Within DFT (PBE), the (112̄0) face of InBP₂ (R3m) (5.5-Å-thick slab) is found to have an electron affinity χ of 4.14 eV.
The (010) surface of Ag3CuSn2 (Immm) (6.3 Å film) was studied in DFT (PBEsol), where its average nearest-neighbor distance equals 2.725 angstrom, its vertical distance between the film's topmost and bottommost nuclei equals 4.416 angstrom and its minimum nearest-neighbour distance equals 2.651 angstrom.
Within r²SCAN+D3(BJ), Sn₂GeSe₆ (C2/m) is found to have an average interlayer spacing of 6.215 angstrom.
Within SevenNet-l3i5 (machine-learned potential), a neutral native Li interstitial (Liᵢ) in lithium iron arsenide (LiFeAs) (P4/nmm) (pure-element reservoirs, 24-atom supercell) (remark: doubtful: it relaxed to a cell whose proportions differ from the given one's by over 8%) is found to have an E_f of 0.46 eV.
Within SevenNet-l3i5 (machine-learned potential), a neutral F interstitial in rutile ZnF2 (P42/mnm) (24-atom cell, F-rich) is found to have an E_f of 1.23 eV.
Within DFT (LDA), the (001) face of CuAu₂ (C2/c) (6.8-Å-thick slab) is found to have a work function Φ of 5.54 eV.
Within DFT (PBEsol), a (001) surface slab of hafnium carbide (HfC) (around 9 Å in thickness) is found to have a DOS near E_F (about ±0.2 eV) of 0.156 states/eV per atom.
La2SeO6 (C2/c) was studied in PBE+D3, where its electron effective mass m* equals 0.71 m_e.